r²SCAN+U run on Cr2MnCoO6 (space group #146) finished: electrons per atom (filled shells, O 2p) = 5.0, band centre from the valence band top (filled shells, O 2p) = -3.85 eV
r²SCAN+U run on Ba2V3O9H (space group #11) finished: electrons per atom (filled shells, H 1s) = 0.3, band centre from the valence band top (filled shells, H 1s) = -7.36 eV
r²SCAN+U run on Fe3V(PO4)6 (space group R3) finished: electrons per atom (filled shells, Fe 3d) = 5.6, band centre from the Fermi level (filled shells, Fe 3d) = -5.65 eV, electrons per atom (filled shells, V 3d) = 2.8, band centre from the Fermi level (filled shells, V 3d) = -4.27 eV, electrons per atom (filled shells, P 3p) = 1.0, band centre from the Fermi level (filled shells, P 3p) = -5.00 eV
r2SCAN run on Pd3LaB (space group #99) finished: electrons per atom (filled shells, La 5d) = 1.9, band centre from the Fermi level (filled shells, La 5d) = -3.46 eV, electrons per atom (filled shells, La 4f) = 0.2, band centre from the Fermi level (filled shells, La 4f) = -2.80 eV, electrons per atom (filled shells, Pd 4d) = 9.2, band centre from the Fermi level (filled shells, Pd 4d) = -3.85 eV
r2SCAN run on CuCaAs (space group #194) finished: electrons per atom (filled shells, Cu 3d) = 9.8, band centre from the valence band top (filled shells, Cu 3d) = -3.72 eV, electrons per atom (filled shells, As 4s) = 1.7, band centre from the valence band top (filled shells, As 4s) = -11.87 eV, electrons per atom (filled shells, As 4p) = 4.7, band centre from the valence band top (filled shells, As 4p) = -3.65 eV
r2SCAN run on Co3FeSe4 (space group Cm) finished: electrons per atom (filled shells, Co 3d) = 7.6, band centre from the Fermi level (filled shells, Co 3d) = -2.73 eV, electrons per atom (filled shells, Fe 3d) = 6.5, band centre from the Fermi level (filled shells, Fe 3d) = -3.52 eV, electrons per atom (filled shells, Se 4p) = 4.7, band centre from the Fermi level (filled shells, Se 4p) = -3.78 eV
r²SCAN+rVV10 run on YBaTlBr6 (space group #163) finished: electrons per atom (filled shells, Br 4p) = 5.5, band centre from the valence band top (filled shells, Br 4p) = -1.65 eV
r²SCAN+rVV10 run on C15H11Cl2NO2 (space group #2) finished: electrons per atom (filled shells, N 2p) = 3.7, band centre from the valence band top (filled shells, N 2p) = -6.10 eV, electrons per atom (filled shells, Cl 3p) = 5.1, band centre from the valence band top (filled shells, Cl 3p) = -3.14 eV
r²SCAN+rVV10 run on RhOsLa4Cl2 (space group #10) finished: electrons per atom (filled shells, Rh 4d) = 8.3, band centre from the Fermi level (filled shells, Rh 4d) = -2.53 eV, electrons per atom (filled shells, Cl 3p) = 5.4, band centre from the Fermi level (filled shells, Cl 3p) = -6.05 eV
r2SCAN run on MnCuOSe (space group #129) finished: electrons per atom (filled shells, Cu 3d) = 9.2, band centre from the valence band top (filled shells, Cu 3d) = -3.06 eV, electrons per atom (filled shells, Mn 3d) = 5.3, band centre from the valence band top (filled shells, Mn 3d) = -4.07 eV, electrons per atom (filled shells, O 2p) = 5.2, band centre from the valence band top (filled shells, O 2p) = -4.55 eV
r2SCAN run on GaIr4La2As3 (space group #115) finished: electrons per atom (filled shells, Ga 4s) = 1.2, band centre from the Fermi level (filled shells, Ga 4s) = -7.13 eV, electrons per atom (filled shells, Ga 4p) = 2.0, band centre from the Fermi level (filled shells, Ga 4p) = -3.63 eV, electrons per atom (filled shells, As 4s) = 1.5, band centre from the Fermi level (filled shells, As 4s) = -12.41 eV
r2SCAN run on Al2Mg4La3 (space group #12) finished: electrons per atom (filled shells, La 5d) = 2.6, band centre from the Fermi level (filled shells, La 5d) = -1.27 eV, electrons per atom (filled shells, La 4f) = 0.1, band centre from the Fermi level (filled shells, La 4f) = -0.83 eV, electrons per atom (filled shells, Al 3p) = 2.8, band centre from the Fermi level (filled shells, Al 3p) = -1.58 eV
r2SCAN run on Pd2CaGe2 (space group #129) finished: electrons per atom (filled shells, Pd 4d) = 9.3, band centre from the Fermi level (filled shells, Pd 4d) = -3.70 eV, electrons per atom (filled shells, Ge 4s) = 1.5, band centre from the Fermi level (filled shells, Ge 4s) = -8.80 eV, electrons per atom (filled shells, Ge 4p) = 3.0, band centre from the Fermi level (filled shells, Ge 4p) = -3.25 eV
r²SCAN+U run on HgCuAg2F6 (space group #14) finished: electrons per atom (filled shells, Ag 4d) = 9.9, band centre from the valence band top (filled shells, Ag 4d) = -0.72 eV, electrons per atom (filled shells, Cu 3d) = 9.1, band centre from the valence band top (filled shells, Cu 3d) = -3.44 eV, electrons per atom (filled shells, Hg 5d) = 9.9, band centre from the valence band top (filled shells, Hg 5d) = -5.12 eV
r2SCAN run on FeTbSi (space group #129) finished: electrons per atom (filled shells, Tb 5d) = 2.3, band centre from the Fermi level (filled shells, Tb 5d) = -2.34 eV, electrons per atom (filled shells, Fe 3d) = 6.8, band centre from the Fermi level (filled shells, Fe 3d) = -2.58 eV, electrons per atom (filled shells, Si 3p) = 3.2, band centre from the Fermi level (filled shells, Si 3p) = -3.11 eV
r2SCAN run on SmNd4Ce3N8 (space group #166) finished: electrons per atom (filled shells, Sm 5d) = 1.5, band centre from the Fermi level (filled shells, Sm 5d) = -2.72 eV, electrons per atom (filled shells, N 2p) = 4.0, band centre from the Fermi level (filled shells, N 2p) = -2.69 eV
r2SCAN run on CaLa6In5 (space group Immm) finished: electrons per atom (filled shells, In 5p) = 2.1, band centre from the Fermi level (filled shells, In 5p) = -1.41 eV
r2SCAN run on In2Rh3Zr (space group #65) finished: electrons per atom (filled shells, Zr 4d) = 2.8, band centre from the Fermi level (filled shells, Zr 4d) = -3.23 eV, electrons per atom (filled shells, Rh 4d) = 8.4, band centre from the Fermi level (filled shells, Rh 4d) = -2.81 eV, electrons per atom (filled shells, In 5s) = 1.0, band centre from the Fermi level (filled shells, In 5s) = -6.94 eV
r²SCAN+rVV10 run on C22H17N (space group #5) finished: electrons per atom (filled shells, C 2p) = 2.9, band centre from the valence band top (filled shells, C 2p) = -5.15 eV, electrons per atom (filled shells, H 1s) = 0.7, band centre from the valence band top (filled shells, H 1s) = -6.37 eV, electrons per atom (filled shells, N 2p) = 3.2, band centre from the valence band top (filled shells, N 2p) = -6.33 eV
r2SCAN run on LaB5O9 (space group P21/c) finished: electrons per atom (filled shells, O 2p) = 4.9, band centre from the valence band top (filled shells, O 2p) = -3.04 eV
r2SCAN run on CrW3B2 (space group #42) finished: electrons per atom (filled shells, W 5d) = 4.9, band centre from the Fermi level (filled shells, W 5d) = -3.47 eV, electrons per atom (filled shells, Cr 3d) = 5.1, band centre from the Fermi level (filled shells, Cr 3d) = -2.30 eV, electrons per atom (filled shells, B 2p) = 2.6, band centre from the Fermi level (filled shells, B 2p) = -4.62 eV
r2SCAN run on Be2UBa2P4 (space group #12) finished: electrons per atom (filled shells, Ba 5p) = 6.0, band centre from the Fermi level (filled shells, Ba 5p) = -14.20 eV, electrons per atom (filled shells, U 6d) = 2.7, electrons per atom (filled shells, U 5f) = 2.9, band centre from the Fermi level (filled shells, U 5f) = -1.26 eV, electrons per atom (filled shells, P 3p) = 4.0
r2SCAN run on In4Sc (space group #87) finished: electrons per atom (filled shells, Sc 3d) = 1.9, band centre from the Fermi level (filled shells, Sc 3d) = -1.49 eV, electrons per atom (filled shells, In 5s) = 1.2, band centre from the Fermi level (filled shells, In 5s) = -5.11 eV, electrons per atom (filled shells, In 5p) = 2.0, band centre from the Fermi level (filled shells, In 5p) = -3.41 eV
r2SCAN run on RhRu2V5 (space group #139) finished: electrons per atom (filled shells, V 3d) = 3.9, band centre from the Fermi level (filled shells, V 3d) = -2.18 eV, electrons per atom (filled shells, Ru 4d) = 7.3, band centre from the Fermi level (filled shells, Ru 4d) = -3.49 eV, electrons per atom (filled shells, Rh 4d) = 8.2, band centre from the Fermi level (filled shells, Rh 4d) = -3.84 eV